Computed values

Y₂ScPt₆Pd₃ (space group C2/m, no. 12) by LDA => density of states within about 0.4 eV of the Fermi energy 0.698 states/eV per atom
YLu5Ru4In2 (space group I4/mmm) by r2SCAN+SOC => density of states within about 0.4 eV of the Fermi energy 0.449 states/eV per atom, Y₃Ru₂In–Lu₃Ru₂In mixing energy (P4/mmm endmembers as reference) 9.013 meV atom⁻¹
rock-salt CrC by r2SCAN+rVV10 => density of states within about 0.4 eV of the Fermi energy 0.559 states/eV per atom, spin polarisation near the Fermi level 75.60 %, largest single-site spin moment (m_max) 1.993 Bohr magnetons
Ge₄SnSi₂C (space group Pm, no. 6) by MS-B86bl => density of states within about 0.4 eV of the Fermi energy 0.195 states/eV per atom
TiAlAg₂ (space group Cmcm, no. 63) by LAK => density of states within about 0.4 eV of the Fermi energy 0.691 states/eV per atom
Mg₂InHf₃Ir₆ (space group Immm, no. 71) by HSEsol => density of states within about 0.4 eV of the Fermi energy 0.195 states/eV per atom
ZrHfTiO (space group Immm, no. 71) by LDA => density of states within about 0.4 eV of the Fermi energy 0.591 states/eV per atom
In₂Al₅N₄As₃ (space group Cm, no. 8) by r2SCAN+SOC => density of states within about 0.4 eV of the Fermi energy 0.072 states/eV per atom
NbPd₃ (space group Fmmm, no. 69) by r2SCAN+rVV10 => density of states within about 0.4 eV of the Fermi energy 0.474 states/eV per atom
sudovikovite (PtSe₂) by LDA => density of states within about 0.4 eV of the Fermi energy 0.255 states/eV per atom
MoN (space group Pnma, no. 62) by r2SCAN => density of states within about 0.4 eV of the Fermi energy 0.377 states/eV per atom
Nb₅W₃ (space group R32, no. 155) by r2SCAN => density of states within about 0.4 eV of the Fermi energy 0.994 states/eV per atom, ω_max(Γ) of the simulation cell 239.3 1/cm
Ge₅C (space group P-6m2, no. 187), using the Si₅C cell parameters by r2SCAN+SOC => density of states within about 0.4 eV of the Fermi energy 0.134 states/eV per atom
Au by SCAN+rVV10 => density of states within about 0.4 eV of the Fermi energy 0.310 states/eV per atom
W2Mo2GeSi7 (space group P4mm) by SOGGA11 => density of states within about 0.4 eV of the Fermi energy 0.128 states/eV per atom
CuAuMg6Zn4 (space group Imm2) by r2SCAN => density of states within about 0.4 eV of the Fermi energy 0.238 states/eV per atom, ω_max(Γ) of the simulation cell 323.9 1/cm
Mo3TiV2C6 (space group P3m1) by r2SCAN => density of states within about 0.4 eV of the Fermi energy 0.522 states/eV per atom
Ir₂AgAuSn₈ (space group I4/mmm, no. 139), +6.75% shear deformation between [001] and [100] by HSE06 => density of states within about 0.4 eV of the Fermi energy 0.355 states/eV per atom, E_strained − E_unstrained 8.286 meV atom⁻¹, shear stress σ_s 1.608 GPa
Pt₂Zn₅Au (space group I4/mmm, no. 139) by WC => density of states within about 0.4 eV of the Fermi energy 0.269 states/eV per atom
1T-ZrTe₂ by r2SCAN+rVV10 => density of states within about 0.4 eV of the Fermi energy 0.247 states/eV per atom
TiSn₃S₆Te₂ (space group P3m1, no. 156), ε_[11-20] = -3%, uniaxial by rVV10 => density of states within about 0.4 eV of the Fermi energy 0.346 states/eV per atom, E_strained − E_unstrained 5.924 meV atom⁻¹, uniaxial tensile stress (negative in compression) -2.393 GPa
BaCa₃Sn₂Bi₂ (space group Fmmm, no. 69) by r2SCAN+SOC => density of states within about 0.4 eV of the Fermi energy 0.444 states/eV per atom
Ir2Rh2Cu (space group Cm) by PBEsol => density of states within about 0.4 eV of the Fermi energy 1.052 states/eV per atom, Voigt–Reuss–Hill shear modulus 154.3 GPa, aggregate Young's modulus Y (VRH) 395.7 GPa, ω_max(Γ) of the simulation cell 228.9 1/cm, ν (Hill average) 0.282, polycrystalline P-wave velocity 5.594 km/s
La₄Pt₄SbP₃ (space group Imm2, no. 44), using the La₄Pt₄SbAs₃ cell parameters by r2SCAN+SOC => density of states within about 0.4 eV of the Fermi energy 0.329 states/eV per atom